Computed values

According to DFT-PBEsol, the (100) facet of Rb₂CdSnTe₄ (I4̄2m, #121) (8.8 Å slab) has an ionization potential (IP) of 5.34 eV. At the DFT (r2SCAN) level, the (110) surface of Mg2SeTe (I-42d) (4.4 Å film) shows an ionization potential (IP) of 6.40 eV. At the PBEsol+D3 level, a (110)-cut slab of Ba₂AuSb (ca. 12 Å thick, in the ordered crystal's own setting) shows an ionization potential (IP) of 3.06 eV. At the DFT-PBEsol level, NpSi₃ (P4/mmm, #123) shows a lattice parameter a of 3.980 angstrom and a c of 3.922 angstrom. According to DFT-PBEsol, a Mn-on-Pt substitution (Mn(Pt)) (site 2 of 2) in CoPt₃Ni₄ (P4/mmm, #123) (doped with 16.7% manganese) has an average DOS within approximately ±0.4 eV of the Fermi level of 1.293 states/eV per atom, a spin polarization near the Fermi level of -37.80 %, a net μ_spin per cell of 13.67 μB and a largest on-site spin moment of 3.438 μB. At the PBEsol+D3 level, Mg₃ZnSi₂O₈ (P3̄m1, #164) shows a calculated widest DOS gap near the Fermi level E_F of 4.192 eV and a calculated occupied-unoccupied gap of 4.192 eV. According to DFT (r2SCAN), Ca3Co4Si4 (I-42m) has an average DOS within approximately ±0.4 eV of the Fermi level of 0.525 states/eV per atom. According to GW (G0W0@HSE06), MgAl2O4 spinel (Fd-3m) has a calculated widest DOS gap near the Fermi level E_F of 8.600 eV and a calculated occupied-unoccupied gap of 8.600 eV. At the hybrid DFT (HSE06) level, the (100) facet of BaNbRhAs₂ (I4̄m2, #119) (12.2 Å slab) shows an average DOS within approximately ±0.2 eV of the Fermi level of 0.389 states/eV per atom. At the vdW-DF3-opt2 level, a Zn-on-Ga substitution (Zn(Ga)) in BaIrGa₂ (P6₃/mmc, #194) (1 out of 16) shows an average DOS within approximately ±0.4 eV of the Fermi level of 0.723 states/eV per atom. According to DFT (r2SCAN), GdBiO4 (P21/c) has a magnetic moment of 1.17 μ_B/atom. According to optPBE-vdW, the (010) facet of Y₃Ni₂Si₂ (Immm, #71) (6.1 Å slab) has a WF of 3.85 eV. At the DFT (LDA) level, a freestanding sheet of ZrSSe (Pmn2₁, #31) (2 monolayers) shows an ionization potential (IP) of 6.06 eV. According to r2SCAN+D3(BJ), a neutral Y vacancy in Y2CI2 (R-3m) (35-atom cell) has an avg. 1NN radial relaxation around the defect (+ outward, − inward) of 0.271 angstrom and a maximum host-atom displacement of 0.271 angstrom. According to DFT (r2SCAN), Ta₄AlRh₁₁ (I4/mmm, #139) has an average DOS within approximately ±0.4 eV of the Fermi level of 0.485 states/eV per atom. According to AM05, ScTe (Cmcm, #63) has a calculated VBM–CBM gap of 0.00 eV.